{"formula": "Ba3Mn2O5", "sg": "Immm", "case": "on the lattice of Ba3Cu2O5", "xc": "HISS", "electronic DOS in a window of about ±0.2 eV centered on the Fermi energy [states/eV per atom]": 0.098, "spin polarisation in the vicinity of the Fermi level [%]": -7.81, "largest single-site spin moment (m_max) [Bohr magnetons]": 3.535}
{"formula": "Sb4Se4TeS", "sg": "P2/m", "xc": "r2SCAN+rVV10", "remark": "doubtful: the gap is so narrow that the bands may be inverted", "conduction-band effective mass [m0]": 0.14}
{"formula": "Hf3RuZn2", "sg": "P4/mmm", "xc": "PBEsol+DMFT", "highest long-lived on-site d-electron moment in the paramagnetic (PM) phase [Bohr magnetons]": 0.096, "maximum instantaneous local moment of a d shell [Bohr magnetons]": 1.471, "mass enhancement m*/m": 1.041}
{"formula": "ordered AlAs0.5Sb0.5", "sg": "Pmm2", "xc": "r²SCAN", "remark": "without LO-TO splitting", "highest phonon wavenumber at q = 0 (without LO–TO splitting) [cm^-1]": 367}
{"formula": "La6Al2CO", "sg": "Fm-3m", "xc": "TPSS", "remark": "doubtful: it includes the strain energy of another functional's geometry", "ΔE_mix vs. Pm-3m La3AlC and Pm-3m La3AlO [meV/atom]": -32.58}
{"formula": "Lu3TaO7", "sg": "C2221", "xc": "PBEsol", "lowest q = 0 optical phonon frequency ν_opt (minus sign if imaginary) [cm^-1]": 63.95, "mean electronic dielectric constant ε∞": 4.691, "long-wavelength index of refraction (isotropic average)": 2.166}
{"formula": "Ba2H2Br3Cl", "sg": "Pm", "xc": "r²SCAN", "average distance from Br to the nearest atom [angstrom]": 3.143, "average distance from Cl to the nearest atom [angstrom]": 2.845}
{"formula": "RhLi2Ga", "sg": "P4/mmm", "xc": "SCAN", "electronic DOS in a window of about ±0.2 eV centered on the Fermi energy [states/eV per atom]": 0.353, "mean Fermi velocity ⟨vF⟩ [10⁵ m/s]": 6.064}
{"formula": "B2AsN", "sg": "P-4m2", "case": "+1.5% biaxial strain in the (001) plane, other dimensions held", "xc": "rev-vdW-DF2", "lowest q = 0 optical phonon frequency ν_opt (minus sign if imaginary) [cm^-1]": 304.9}
{"formula": "W2V2CN3", "sg": "Pm", "case": "lattice parameters set to Nb2V2CN3 values", "xc": "PBEsol+DMFT", "highest long-lived on-site d-electron moment in the paramagnetic (PM) phase [Bohr magnetons]": 0.440, "maximum instantaneous local moment of a d shell [Bohr magnetons]": 1.813, "mass enhancement m*/m": 1.344}
{"formula": "TiRhCu", "sg": "C2/c", "case": "+4.5% (010) biaxial strain", "xc": "MACE-MPA-0 (machine-learned potential)", "strain energy [meV/atom]": 50.42, "average in-plane stress (σxx + σyy)/2 (tensile > 0) [GPa]": 11.76}
{"formula": "Mg4IrCu", "sg": "I422", "xc": "HSE06", "average volume per atom [Å³/atom]": 18.2}
{"formula": "HfZr2TiO8", "sg": "I-42m", "case": "+2% (001) biaxial strain", "xc": "HSE06", "unit-cell parameter a [angstrom]": 5.121, "unit cell dimension c [angstrom]": 10.29, "density [g/cc]": 6.603, "mean nearest-neighbour (NN) spacing [angstrom]": 1.990, "d_min(Hf–first shell) [angstrom]": 2.193, "first-shell Hf bond distance (max.) [angstrom]": 2.227}
{"formula": "ZnGa2O4", "sg": "Imma", "xc": "r²SCAN", "lowest q = 0 optical phonon frequency ν_opt (minus sign if imaginary) [cm^-1]": 103.4, "Tr(κL)/3 at 300 K [W/(m K)]": 19.73, "mean phonon thermal conductivity κph at 300 K, excluding phonon-isotope scattering [W/(m K)]": 20.10, "experimental value": "ZnGa2O4 (spinel, Fd-3m): thermal conductivity 22.1 W/(m K) (single crystal, 298 K)"}
{"formula": "ordered In0.25Al0.75Sb", "sg": "Pmm2", "xc": "r²SCAN", "remark": "without LO-TO splitting", "highest phonon wavenumber at q = 0 (without LO–TO splitting) [cm^-1]": 330}
{"formula": "Li4ZnN2", "sg": "R-3m", "xc": "PBEsol", "remark": "without LO-TO splitting", "highest phonon wavenumber at q = 0 (without LO–TO splitting) [cm^-1]": 708}
{"formula": "Cu2HgSnS2Te2", "sg": "Fmm2", "xc": "PBEsol", "remark": "without LO-TO splitting", "highest phonon wavenumber at q = 0 (without LO–TO splitting) [cm^-1]": 283}
{"formula": "Sn3Pb3C4Ge2", "sg": "Cm", "xc": "r2SCAN+SOC", "calculated bandgap [eV]": 0.00}
{"formula": "Sc8Zr2ZnHg", "sg": "I4/mmm", "xc": "MACE-MPA-0 (machine-learned potential)", "formation energy per atom [eV per atom]": -0.11}
{"formula": "SnMo2S5Se", "sg": "Cm", "xc": "r2SCAN+rVV10", "average volume per atom [Å³/atom]": 20.8}
{"formula": "TiMo2CN2", "sg": "P3m1", "xc": "HSE06", "θD from the mean sound velocity [K]": 842.9}
{"formula": "BaCaOSe", "sg": "P63mc", "case": "lattice parameters set to BaCaOS values", "xc": "SevenNet-0 (machine-learned potential)", "remark": "without LO-TO splitting", "highest phonon wavenumber at q = 0 (without LO–TO splitting) [cm^-1]": 584}
{"formula": "ZrPt2S2Se4", "sg": "P3m1", "xc": "r2SCAN+D3(BJ)", "density [g/cc]": 7.277, "mean nearest-neighbour (NN) spacing [angstrom]": 2.517, "unit-cell parameter a [angstrom]": 3.688, "unit cell dimension c [angstrom]": 16.69, "average nearest-neighbor distance at the 6-coordinate Zr site [angstrom]": 2.618}
{"formula": "BaSr2CaO4", "sg": "Cmmm", "case": "-1.6% (001) biaxial strain", "xc": "B3LYP", "calculated lowest direct bandgap [eV]": 4.687}